Calculated properties

mBEEF predicts that Al2In2PAs3 (No. 35) (biaxially strained by +1.5% in the (001) plane) has a strain energy per atom of 4.797 meV atom⁻¹ and a mean in-plane stress σ∥ (positive = tensile) of 1.623 GPa. SevenNet-0 (machine-learned potential) gives Cu2BaO3 (No. 65) (biaxially strained by -0.5% in the (001) plane) a strain energy per atom of 0.747 meV atom⁻¹ and a mean in-plane stress σ∥ (positive = tensile) of -1.562 GPa. GGA-PBEsol gives Mo2PbSrO8 (No. 82) (-0.8% uniaxial strain parallel to [001]) a strain energy per atom of 0.273 meV atom⁻¹ and a longitudinal stress in uniaxial tension (+) or compression (−) of -0.586 GPa. GGA-PBEsol gives AlGa3P2As2 (No. 42) (biaxially strained by +0.5% in the (100) plane) a strain energy per atom of 0.426 meV atom⁻¹ and a mean in-plane stress σ∥ (positive = tensile) of 0.823 GPa. r²SCAN gives Ga6AuCa (No. 123) (+3% biaxial strain parallel to (001), zero out-of-plane strain) a strain energy per atom of 12.60 meV atom⁻¹ and a mean in-plane stress σ∥ (positive = tensile) of 3.512 GPa. Vashishta (force field) predicts that 4H-SiC (+3.6% shear, axes [1-100] and [0001]) has a strain energy per atom of 5.013 meV atom⁻¹ and a stress in shear of 4.215 GPa. r²SCAN gives Zn2Cd4S3Te3 (No. 8) (biaxially strained by -1% in the (001) plane) a strain energy per atom of 1.960 meV atom⁻¹ and a mean in-plane stress σ∥ (positive = tensile) of -1.009 GPa. PET-OMAD-S (machine-learned potential) predicts that B20 RuSi (+1.6% uniaxial strain parallel to [110]) has a strain energy per atom of 2.335 meV atom⁻¹ and a longitudinal stress in uniaxial tension (+) or compression (−) of 3.692 GPa. r2SCAN+D3(BJ) predicts that BiSb3S2Se2Te2 (No. 6) (-3.6% uniaxial strain parallel to [100]) has a strain energy per atom of 7.587 meV atom⁻¹ and a longitudinal stress in uniaxial tension (+) or compression (−) of -2.274 GPa. GGA-PBEsol predicts that Al3Fe5 (No. 229) (biaxially strained by +2% in the (001) plane) has a strain energy per atom of 8.342 meV atom⁻¹ and a mean in-plane stress σ∥ (positive = tensile) of 5.853 GPa. WC predicts that rhombohedral NbKO3 (biaxially strained by -4.5% in the (11-20) plane) has a strain energy per atom of 57.90 meV atom⁻¹ and a mean in-plane stress σ∥ (positive = tensile) of -17.73 GPa. rigid-ion Morse (force field) gives SnSiO4 (P312) (+3% biaxial strain in the (0001) plane, other dimensions held) a strain energy per atom of 16.31 meV atom⁻¹ and a mean in-plane stress σ∥ (positive = tensile) of 3.988 GPa. MACE-MPA-0 (machine-learned potential) gives RuPrBa2O6 (No. 123) (+4.5% strain along [100], no Poisson relaxation) a strain energy per atom of 19.62 meV atom⁻¹ and a longitudinal stress in uniaxial tension (+) or compression (−) of 8.295 GPa. rVV10 predicts that C16H24Cl2N2O4 (P-1) (-2% biaxial strain in the (001) plane) has a strain energy per atom of 0.669 meV atom⁻¹ and a mean in-plane stress σ∥ (positive = tensile) of -0.673 GPa. GGA-PBEsol gives AuLaO2 (No. 58) (biaxially strained by +0.5% in the (010) plane) a strain energy per atom of 0.395 meV atom⁻¹ and a mean in-plane stress σ∥ (positive = tensile) of 0.814 GPa. PET-OMat-S (machine-learned potential) predicts that CeRbS2 (No. 166) (+2.25% shear, axes [11-20] and [0001]) has a strain energy per atom of 0.911 meV atom⁻¹ and a stress in shear of 0.420 GPa. r²SCAN gives Mg3MoN4 (Pmn21) (+1.5% biaxial strain in the (010) plane) a strain energy per atom of 3.402 meV atom⁻¹ and a mean in-plane stress σ∥ (positive = tensile) of 2.990 GPa. SCAN+rVV10 predicts that AlGaSe2 (No. 140) (biaxially strained by +1% in the (001) plane) has a strain energy per atom of 0.712 meV atom⁻¹ and a mean in-plane stress σ∥ (positive = tensile) of 0.662 GPa. vdW-DF gives W3MoO12 (Pmmm) (-0.8% biaxial strain in the (010) plane) a strain energy per atom of 2.324 meV atom⁻¹ and a mean in-plane stress σ∥ (positive = tensile) of -3.324 GPa. SevenNet-0 (machine-learned potential) predicts that Cs2NaNbOF5 (I4mm) (+1% uniaxial strain along [110], other dimensions held) has a strain energy per atom of 0.304 meV atom⁻¹ and a longitudinal stress in uniaxial tension (+) or compression (−) of 0.529 GPa. r²SCAN predicts that Cu7Hg3 (No. 12) (+3% strain along [001], no Poisson relaxation) (remark: doubtful) has a strain energy per atom of 5.522 meV atom⁻¹. DFT-LDA gives Au (No. 225) (biaxially strained by -0.75% in the (111) plane) (remark: doubtful) a strain energy per atom of 0.942 meV atom⁻¹. r²SCAN gives Na3TeF (No. 221) (biaxially strained by +0.5% in the (001) plane) a strain energy per atom of 0.645 meV atom⁻¹ and a mean in-plane stress σ∥ (positive = tensile) of 0.406 GPa. GGA-PBEsol gives Ga2In (No. 139) (biaxially strained by +1% in the (001) plane) (remark: doubtful: the k-mesh, or the interpolation on it, may be too coarse) a strain energy per atom of 1.566 meV atom⁻¹ and a mean in-plane stress σ∥ (positive = tensile) of 0.843 GPa.